{"compound": "tetragonal AlN (aluminum nitride)", "space_group": "P4_2/mnm", "system": "(110)-plane biaxial strain: -1%", "method": "r2SCAN meta-GGA", "relative change in the (110) interplanar spacing [%]": 0.584}
{"compound": "tetragonal Al3P2As", "space_group": "I-4m2", "system": "(110)-plane biaxial strain: -0.5%", "method": "DFT (PBEsol)", "relative change in the (110) interplanar spacing [%]": 0.511}
{"compound": "tetragonal cesium potassium sodium telluride CsKNa2Te2", "space_group": "P4mm", "system": "(110)-plane biaxial strain: +2.4%", "method": "HSE06 hybrid DFT", "relative change in the (110) interplanar spacing [%]": -1.615}
{"compound": "TiPdAu", "space_group": "I4mm", "system": "-1% biaxial strain in the (110) plane", "method": "r2SCAN meta-GGA", "relative change in the (110) interplanar spacing [%]": 0.661}
{"compound": "AgInTe2", "space_group": "I-42m", "system": "+1% biaxial strain in the (110) plane", "method": "r2SCAN meta-GGA", "relative change in the (110) interplanar spacing [%]": -0.137}
{"compound": "Ra2AuInO4", "space_group": "P4/mmm", "system": "+1.5% biaxial strain in the (110) plane", "method": "HSE06 hybrid DFT", "relative change in the (110) interplanar spacing [%]": -0.986}
{"compound": "Mn3FeNi2", "space_group": "P4/mmm", "system": "-3% biaxial strain in the (110) plane", "method": "r2SCAN meta-GGA", "relative change in the (110) interplanar spacing [%]": 3.603}
{"compound": "cristobalite-type germania", "space_group": "P4_12_12", "system": "(110)-plane biaxial strain: +1%", "method": "r2SCAN meta-GGA", "relative change in the (110) interplanar spacing [%]": -0.556}
{"compound": "tetragonal barium indium oxide Ba3In2O6", "space_group": "I4/mmm", "system": "(110)-plane biaxial strain: -1%", "method": "r2SCAN meta-GGA", "relative change in the (110) interplanar spacing [%]": 0.621}
{"compound": "D022 Pd3In", "system": "(110)-plane biaxial strain: -1%", "method": "r2SCAN meta-GGA", "relative change in the (110) interplanar spacing [%]": 1.248}
{"compound": "BeO", "space_group": "P42/mnm", "system": "-2% biaxial strain in the (110) plane", "method": "r2SCAN meta-GGA", "relative change in the (110) interplanar spacing [%]": 1.055}
{"compound": "tetragonal cadmium antimonide CdSb2", "space_group": "I4_122", "system": "(110)-plane biaxial strain: -1.5%", "method": "r2SCAN meta-GGA", "relative change in the (110) interplanar spacing [%]": 0.835}
{"compound": "tetragonal lanthanum platinum arsenide LaPtAs", "space_group": "I4_1md", "system": "(110)-plane biaxial strain: -1.5%", "method": "r2SCAN meta-GGA", "relative change in the (110) interplanar spacing [%]": 1.613}
{"compound": "Al2PSb", "space_group": "P-4m2", "system": "-1% biaxial strain in the (110) plane", "method": "r2SCAN meta-GGA", "relative change in the (110) interplanar spacing [%]": 0.940}